First-principles data

* LiAl₂Se₃I in Cm: DFT-PBEsol maximum longitudinal piezoelectric stress coefficient e 0.16 C/m², maximum d33 over all orientations 5.8 pC/N, maximum longitudinal piezoelectric voltage coefficient 90.3 mV m/N, highest shear piezoelectric constant d of any crystal cut 13.0 pC/N, dh 4.4 pC/N, largest squared coupling factor for thickness-extensional (TE) vibration of a plate 0.8 %